Simulation summary

We ran r2SCAN+U on SrLaCoFeO6 (P21/m) and found that its largest atomic moment is 3.72 μB, its magnetisation is 0.61 T and its lead of parallel spins over the best other order is 21 meV per magnetic atom.
When CeIr₄B₄ (P4₂/n) is calculated with PBE, the largest atomic moment is 0.51 μB, the magnetisation is 0.00 T, the size of the spin polarisation at Fermi level is 0.0 % and the lead of parallel spins over the best other order is -1 meV per magnetic atom.
We ran r²SCAN on Mn₂SiN₃ (Cc) and found that its largest atomic moment is 3.38 μB, its magnetisation is 0.03 T, its size of the spin polarisation at Fermi level is 1 % and its lead of parallel spins over the best other order is -302.5 meV per magnetic atom.
When VMn₂H₆ (Immm) is calculated with r²SCAN, the largest atomic moment is 3.45 μB, the magnetisation is 0.24 T, the size of the spin polarisation at Fermi level is 34 % and the lead of parallel spins over the best other order is -34 meV per magnetic atom.